First-principles data

- elementary step MoI4* + SiH3* → MoI3* + SiH3I* on Si-terminated Mo5Si3(110): r2SCAN+rVV10//rev-vdW-DF2 (remark: this method puts whole depositions too far uphill) reaction energy (each species adsorbed separately) -1.30 eV
- cubic Si (space group Fd-3m, No. 227), Hf on an interstitial site at the 90° Lomer dislocation, Burgers vector 1/2⟨110⟩, line along ⟨110⟩, glide plane (001), core structure: 5/7 ring, one defect per 15.4 Å of line: r2SCAN meta-GGA (remark: this method missed its lab check; may be much too strong, as the cell's other dislocations add to the shear; the crystal between the cell's cores is strongly sheared) binding energy to the dislocation (positive if they attract, Fermi level at mid-gap, charge 0 at the core and +1 in the bulk) 1.65 eV, binding energy to the dislocation (positive if they attract, charge +1) 1.40 eV, binding energy to the dislocation (positive if they attract, charge 0) 1.89 eV
- wurtzite AlN (space group P63mc), Hf on Al's site next to Sc on Al's site, charge 0, spin 1/2, about C1 symmetry, nucleus: Al with 4 N at 1.88 to 1.89 Å, 5.4 Å from the atom with the most spin: DD-PBE0 on HSE06 geometries (remark: the isotropic part lacks core polarization) isotropic ²⁷Al hyperfine coupling a 19.4 MHz, axial ²⁷Al hyperfine coupling b (A∥ = a + 2b) 0.86 MHz
- gaseous B(CH2tBu)Cl2, name: dichloro(neopentyl)borane: CCSD(T)//ωB97X-D3(BJ) vertical ionization energy 10.85 eV, adiabatic ionization energy 9.99 eV
- PtSSe/PtS2 heterobilayer (top/bottom) in AbC/AcB stacking, upper layer S-Pt-Se bottom to top, registry given bottom first, anions in caps, strained to a shared lattice constant a: optB86b-vdW (remark: not checked against measurements; sensitive to the choice of valence shells) interlayer spacing between the facing atomic planes 2.749 Å
- polar o-phase (Pca21) HfO2(001) with RuAl(110) top and bottom contacts shorted together, 8 cation planes thick, CsCl-type RuAl strained to fit the film, abrupt single-domain model, polarization counted from cubic fluorite, polarized from bottom to top, with one O moved from the film's outermost layer into the electrode at the bottom interface, one per 79 Å², neutral cell, planes counted from the interface that the polarization points away from: r2SCAN+rVV10 (remark: not checked against measurements) mean cation Bader charge in cation plane 1 2.44 e, mean cation Bader charge in cation plane 2 2.65 e, mean cation Bader charge in cation plane 3 2.65 e, mean cation Bader charge in cation plane 4 2.65 e, mean cation Bader charge in cation plane 5 2.66 e, mean cation Bader charge in cation plane 6 2.66 e
- shorted metal-ferroelectric-metal structure of Pca2_1 Hf0.5Zr0.5O2(001) with Mo(110) as top and bottom electrodes, thickness: 8 cation planes, alloy: ordered, electrodes: bcc Mo strained to the film, model: abrupt, single-domain, P reference: cubic fluorite, top interface: 100% Al on the outermost cation sites and 1/2 O removed per site, P direction: bottom to top: TASK on r2SCAN+rVV10 geometries (remark: not checked against measurements) out-of-plane electric field in the film (negative if it opposes the polarization) -3.5 MV/cm
- bare CoSi2(111), ending in a Si-Co-Si trilayer, ordered monolayer of the carboxylic acid C9H18O2 (R-COOH → RCOO* + ½ H2, R = octyl), 3.28 molecules per nm², 2 per cell: rev-vdW-DF2 number of gauche bonds in the tails 0 per cell, mean number of bonds to the surface 2 per molecule, mean bond length from the molecule's O to the surface's Si 1.84 Å, bond length from the molecule's O to the surface's Co 2.00 Å
- amorphous SiO2 (densified), reaction Si-O + HCl → Si-Cl + H-O of one molecule with one Si-O bond, for one 1.64 Å Si–O bond chosen for its low-energy transition state, attacked Si coordinated by 4 O, leaving O by 2 Si, Si–O–Si angle 133°: transition-state theory on r2SCAN+rVV10 (remark: not checked against measurements; the glass is a bond-switching model; may be several orders of magnitude too high; rough, as the saddle's unstable mode wasn't resolved; a higher saddle may lie on the way; no tunnelling or back reaction) log10 of the rate constant in s⁻¹ (once the molecule is beside the bond, 25 °C) 1.7, log10 of the rate per bond in s⁻¹ (in equilibrium with the gas at 1 bar, 25 °C) -6.3
- trigonal Al3Ni2 (space group P-3m1, No. 164), vacancy-mediated migration of Mg, occupying the Al lattice site, associated with a missing Al atom: optB86b-vdW on r2SCAN geometries (remark: the same calculation in r2SCAN missed its lab check; an upper bound) activation energy of diffusion at a fixed vacancy concentration 0.58 eV
- AlN, layered hexagonal, buckling suppressed by constraint, Hf dopant on 6.25% and compensating V_cation on 2.08% of cation sites, Al44Hf3N48 SQS supercell, one configuration, coherent with wurtzite (0001) at 0% biaxial strain: r2SCAN+rVV10 mean Bader charge of Al 2.52 e, mean Bader charge of Hf 2.33 e, mean Bader charge of N -2.46 e
- the reactant complex of the gas-phase ligand exchange WH2(O)Cl2 + BH3 → WH3(O)Cl + BH2Cl, singlet: ωB97X-D3(BJ) entropy at 298 K and 1 bar relative to the separated reactants -155.4 J/(mol K), W-B distance (additional bond between the two reactants) 2.18 Å, W-B Mayer bond order (additional bond between the two reactants) 0.61, W-H distance (additional bond between the two reactants) 2.14 Å, W-H Mayer bond order (additional bond between the two reactants) 0.19, H-B distance (additional bond between the two reactants) 1.30 Å
- trigonal CW2 (space group P-31m, No. 162), substitutional Rh impurity at the W site: RPBE on r2SCAN geometries (remark: not checked against measurements) solution energy (against bulk Rh and bulk W) 0.60 eV
- β-N4Si3, complex formed by a substitutional C impurity at the Si site and a substitutional Hf impurity at the Si site, charge -3, spin 1/2, about C1 symmetry, nucleus: Si with 4 N at 1.70 to 1.74 Å, 2.6 Å from the atom with the most spin: DD-PBE0 on HSE06 geometries (remark: the isotropic part lacks core polarization) isotropic ²⁹Si hyperfine coupling a -92.4 MHz, axial ²⁹Si hyperfine coupling b (A∥ = a + 2b) -3.89 MHz
- individual Os atom on the (0001) surface of Ti: r2SCAN+rVV10 (remark: this method missed its lab check on barriers) hopping diffusion barrier in the easiest direction 0.238 eV
- intermediate in the aqueous oxidation of the Si-Sn bond of SiH3-SnH3 (a cluster model of SiGeSn) by peracetic acid, 3 further explicit waters, etchant at 1 mol/L, multistep oxidation; at this point: adduct: ωB97M-V/SMD//B3LYP-D4 Si-Sn Wiberg bond order (bond to the leaving group) 0.42, intrinsic atomic orbital charge on the central Si 0.82 e, intrinsic atomic orbital charge on the leaving Sn 0.00 e, Si-O Wiberg bond order (new bond) 0.51
- orthorhombic NiSi (space group Pnma, No. 62), random distribution of W on the Ni sublattice, concentration 6% on the nickel sublattice, 3.1 per 100 sites overall: GGA-PBEsol density 6.50 g/cm³, volume change from the perfect crystal with as many sites (uncertain by 0.5 points or more) 2.2 %
- the aqueous equilibrium [Mo(H2O)6]³⁺ + C6H5O7³⁻ ⇌ [Mo(C6H5O7)(H2O)3] + 3 H2O, ligand, in any protonation state: citrate: PBE0-D3(BJ)/SMD//B3LYP-D4 with no outer waters (remark: the same calculation in ωB97M-V/SMD missed its lab check; the method's mean absolute error on like measurements is 10.0 log units) log10 of the binding constant at 25 °C 38.0
- gaseous AsH2(NCO), name: (isocyanato)arsine: G0W0@ωB97X-D3(BJ)//ωB97X-D3(BJ) (remark: not checked against measurements) binding energy of occupied level 8 (counted from the highest, with levels of like energy grouped) 21.8 eV, binding energy of occupied level 9 (counted from the highest, with levels of like energy grouped) 28.9 eV, binding energy of occupied level 10 (counted from the highest, with levels of like energy grouped) 33.8 eV
- reaction Ir(EtCp)(chd)* → Ir(chd)* + (EtCp)* on Ir(111) precovered with 3.7 NH per nm², 1.61 nm² cell, chd: 1,3-cyclohexadiene: optB88-vdW//rev-vdW-DF2 (remark: the same calculation in rev-vdW-DF2 missed its lab check on clean surfaces' barriers; the layer has a lower arrangement that the search missed; the search may have missed a lower arrangement of the layer; DFT didn't follow the whole path; the saddle is mainly another motion than the bond's breaking; it binds differently on the clean surface; the clean surface's value is doubtful) energy of the transition state less that on the clean surface, both relative to the gas 0.95 eV
- ligand-exchange pathway from BBr3 + SiH2Cl2 to BHBr2 + SiHBrCl2 in the gas phase: transition-state theory with Eckart tunneling on CCSD(T)//ωB97X-D3(BJ) (remark: not checked against measurements; its basis overbinds saddles with such heavy atoms, so the barrier is probably too low) log10 of the rate constant in cm³ molecule⁻¹ s⁻¹ (100 °C, high-pressure limit) -27.2, log10 of the rate constant in cm³ molecule⁻¹ s⁻¹ (200 °C, high-pressure limit) -24.6, log10 of the rate constant in cm³ molecule⁻¹ s⁻¹ (300 °C, high-pressure limit) -22.9, log10 of the rate constant in cm³ molecule⁻¹ s⁻¹ (400 °C, high-pressure limit) -21.7
- amorphous phase of In-Ga-Zn-O with 1:2:1 cation stoichiometry, Ga atom (bonded to 5 O at 1.92 to 2.04 Å), quenched sample no. 8, free of defects: HSE06 on r2SCAN geometries (remark: such values missed their lab check; a learned potential made the glass) quadrupole coupling C_Q of ⁷¹Ga 21.0 MHz
- CdTe, complex formed by a substitutional P impurity at the Te site and H at an interstitial site, charge 0, atom: Te with 4 Cd at 2.77 to 2.87 Å, 3.9 Å from the defect: HSE06 ΔSCF on r2SCAN geometries (remark: such values missed their lab check, which had only other elements) core-level Te 3d binding-energy shift (relative to the perfect crystal) 0.15 eV
- amorphous ternary oxide containing indium and gallium in a mole ratio of 3 to 1, O atom (bonded to 2 In and 1 Ga; 3.62 Å from the defect) at interstitial H (charge -1; as H on metal; nearest metals In at 1.7 Å, In at 2.0 Å, In at 3.0 Å, In at 3.3 Å and In at 3.4 Å): HSE06 on r2SCAN geometries (remark: such values missed their lab check; a learned potential made the glass; usually not the lowest form at this charge) quadrupole coupling C_Q of ¹⁷O 5.52 MHz